Computed values

* oxygen vacancy near the interface between nitrided SiO2 and the polar faces of 4H-SiC, 0.9 Å into the amorphous SiO2 from interface 1, the Si face, (0001), of 4H-SiC against nitrided SiO2: DFT-r2SCAN (remark: one site in one model; shallow levels aren't counted) most stable charge state from the VBM to the CBM of 4H-SiC 0.00 e